LaAgOS (space group P4/nmm), neutral O vacancy, 32-atom cell, from the pure elements / SevenNet-l3i5 (machine-learned potential) / ΔE_f 5.34 eV
B2 AuZn (space group Pm-3m), neutral Zn vacancy, 32-atom cell, Au-rich / r2SCAN (remark: doubtful: it includes the strain energy of another functional's geometry) / ΔE_f 0.22 eV
orthorhombic MgTa2O6 (space group Pmn21), V_Mg[0] defect, 36-atom supercell, elemental reference states / r2SCAN (remark: doubtful: it includes the strain energy of another functional's geometry) / ΔE_f 8.78 eV
trigonal Sn3STe2 (space group P-3m1), V_Sn[0] defect (next to 3 S and 3 Te), 24-atom supercell, elemental reference states / PBEsol (remark: doubtful) / ΔE_f 0.72 eV
Li (space group R-3m), neutral Li interstitial, under +2% of biaxial strain in the (111) plane, 36-atom cell, from the pure elements / SCAN (remark: doubtful: it includes the strain energy of another functional's geometry) / ΔE_f 0.70 eV
fcc Ir (space group Fm-3m), neutral N interstitial, 27-atom cell, from the pure elements / PBE (remark: doubtful: it includes the strain energy of another functional's geometry) / ΔE_f 4.02 eV
rhombohedral WSn3S8 (space group R-3m), V_S[0] defect (next to 3 Sn), 24-atom supercell, elemental reference states / PET-MAD-S 1.6 (machine-learned potential) / ΔE_f 0.47 eV
rhombohedral ordered LiZnP0.5As0.5 (space group R3m), Li_Zn[0] defect (10-fold site), +1.2% biaxial strain in the (0001) plane (cubic {111}), 24-atom supercell, referenced to the pure elements / PBE / ΔE_f -0.18 eV
beta-GaS (space group P63/mmc), Ga_i[0] defect, supercell of 32 atoms, under gallium-rich conditions / PBE+D3(BJ) (remark: doubtful) / ΔE_f 1.62 eV
Pb3ZrTi2O9 (space group Pm), neutral Pb vacancy (6-fold site), 30-atom cell, from the pure elements / PBE / ΔE_f 3.83 eV
Mo6IrCu (space group P4/mmm), neutral Ir-on-Mo antisite (next to 4 Cu and 8 Mo), 32-atom cell, from the pure elements / RPBE (remark: doubtful: it includes the strain energy of another functional's geometry) / ΔE_f -0.80 eV
Ga2Al4PAs5 (space group Cm), neutral As-on-Al antisite (site 4 of 4), 36-atom cell, from the pure elements / PBEsol / ΔE_f 2.23 eV
monoclinic ordered Ga0.6Al0.4P0.4As0.6 (space group Cm), V_As[0] defect (next to 4 Ga), 30-atom supercell, elemental reference states / PET-OMat-S (machine-learned potential) / ΔE_f 2.86 eV
monoclinic SrTiGeO5 (space group P21/c), V_O[0] defect (site 3 of 5), 32-atom supercell, elemental reference states / RPBE (remark: doubtful: it includes the strain energy of another functional's geometry) / ΔE_f 2.95 eV
orthorhombic Ti2NbMoAl12 (space group Pmmm), Mo_Al[0] defect (site 6 of 6), 32-atom supercell, elemental reference states / PBEsol / ΔE_f 1.57 eV
orthorhombic Al3As2Sb (space group Imm2), V_Sb[0] defect, 30-atom supercell, elemental reference states / PBEsol / ΔE_f 3.03 eV